DFT results

crystal	symmetry	system	functional	remark	result
gaseous [AlMe2I]2	-	-	PBE0-D3(BJ)	-	Al-C bond length (central atom to ligand) 1.946 Å; shortest Al-I distance, centre to ligand 2.703 Å; longest aluminum-iodine distance from centre to ligand 2.706 Å; IAO atomic charge at the Al center 0.84 e; q_Bader(Al), central atom 2.25 e; r(M···M) between the two central atoms 3.623 Å
amorphous InGaZnO4 (cooled at 270 K/ps)	-	Ga atom (with a share of the trapped electrons; neighbours O at 1.87, 1.93 and 2.06 Å; nearest metal In at 2.85 Å; 1.55 Å from the defect) at an O vacancy (charge 0; the missing O was bonded to 2 In, 1 Ga and 1 Zn; nearest metals Ga at 1.5 Å, Zn at 2.2 Å, In at 2.3 Å, In at 2.8 Å and Ga at 3.3 Å)	r2SCAN	not checked against measurements; a learned potential made the glass; with the core hole its sign may differ	initial-state Ga 1s binding energy relative to the average for gallium in the defect-free film 0.23 eV; initial-state contribution to the Ga 1s binding energy shift, referenced to the same atom with no defect present 0.07 eV
HfZrO4	P21	La on Zr's site, an ordered alloy, with the pure elements as reservoirs	rev-vdW-DF2 with HSE06 band edges	not checked against measurements	formation energy (E_F = E_g/2) 1.55 eV; equilibrium charge state for a mid-gap Fermi level -1 e
wurtzite AlN with Sc on 25% of the cation sites	-	stress-free, one quasi-random Al36Sc12N48 cell	HSE06	this method missed its lab check	theoretical VBM–CBM gap (counting any defect levels) 4.83 eV